crystal & method & remark & 0 K thermochemical threshold energy [eV] \\
\hline
gas-phase dissociative ionization e⁻ + BF3(SMe2) → BF2(SMe2) + F⁺ + 2 e⁻ & PBE0-D3(BJ)//ωB97X-D3(BJ) & not checked against measurements & 24.39 \\
gas-phase electron-impact dissociative ionization GeF + e⁻ → F⁺ + Ge + 2e⁻ & r2SCAN-D4//ωB97X-D3(BJ) & not checked against measurements; an atom's spin-orbit lowering may be too small & 22.85 \\
gas-phase electron-impact dissociative ionization SiCl2(NH3) + e⁻ → NH3⁺ + SiCl2 + 2e⁻ & PBE0-D3(BJ)//ωB97X-D3(BJ) & not checked against measurements & 10.95 \\
the gas-phase dissociative electron attachment e⁻ + HfCp2Me2 → HfCp2Me + CH3⁻ & r2SCAN-D4//ωB97X-D3(BJ) & not checked against measurements & 2.81 \\
dissociative electron capture by Bi(SiH3)2 in the gas phase giving Bi(SiH3) + SiH3⁻ & ωB97M-V//ωB97X-D3(BJ) & not checked against measurements & 0.59 \\
dissociative electron ionisation of isolated GeH2(SiH3) to GeH(SiH3)⁺ + H + 2e⁻ (cation rearranged) & PBE0-D3(BJ)//ωB97X-D3(BJ) & not checked against measurements & 10.51 \\
electron-attachment-induced fragmentation of vapor-phase TiOBr into TiO⁻ and neutral Br & ωB97M-V//ωB97X-D3(BJ) & not checked against measurements & 2.79 \\
the gas-phase ion-pair formation e⁻ + GeMe2Cl → GeMeCl⁺ + CH3⁻ + e⁻ & CCSD(T)//ωB97X-D3(BJ) & not checked against measurements & 10.51 \\